DFT results

According to HSE06-D3(BJ)//r2SCAN+rVV10, the reaction [C4H9O3P]H* + HfCp2Me2 → [C4H9O3P]Hf(C5H5)2Me* + CH4 (HfCp2Me2 = bis(cyclopentadienyl)dimethylhafnium) at a full inhibitor layer of butylphosphonic acid (bound by BuPO3H2 + OH* → PC4H10O3* + H2O; 3.4 per nm²), less one molecule per cell, on a-SiO2 slab with 4.1 surface OH per nm² (surface cell area 1.45 nm²) (remark: not checked against measurements; one patch of a glass that a learned potential made; the slab has a lower form) has an apparent barrier (transition state vs. separated reactants) of -0.17 eV, an activation energy Ea referenced to the adsorbed state of 0.74 eV, a reaction energy before product desorption, relative to the separated reactants of -2.90 eV and an overall reaction energy, separated reactants to separated products of -2.61 eV.